First-principles data

1T-ZrSe₂ / r2SCAN+D3(BJ) / energy relative to the P21/c phase -87.73 meV/atom
cubic HfO2 [Fm-3m] / GGA-PBEsol / energy relative to the P21/c phase 58.79 meV/atom
NaSb [Fm3̄m] / MS2 (remark: doubtful: it includes the strain energy of another functional's geometry) / energy relative to the P21/c phase 646.0 meV/atom
cubic ZrO₂ [Fm3̄m] / optB86b-vdW (remark: doubtful: it includes the strain energy of another functional's geometry) / energy relative to the P21/c phase 48.49 meV/atom
WO₃ [P4/nmm] / PET-OMAD-S (machine-learned potential) / energy relative to the P21/c phase 4.63 meV/atom